Calculated properties

formula & symmetry & system & functional & remark & result \\
\hline
Ruddlesden-Popper Ba$_2$PbO$_4$ & I4/mmm & (001) face & DFT (r2SCAN) & - & ionization energy 4.06 eV \\
YMg2 & Fd-3m & interstitial H & DFT (r2SCAN) & in a cell of 12 atoms & binding energy of one added H atom 0.56 eV; volume that one added H atom takes up 1.5 Å³ \\